Simulation summary

rhombohedral PbB2GeO6 in No. 148 by MACE-MPA-0 (machine-learned potential) => bulk modulus 120 GPa
monoclinic NaCdI3 in No. 12 by r²SCAN+D3(BJ) => bulk modulus 18 GPa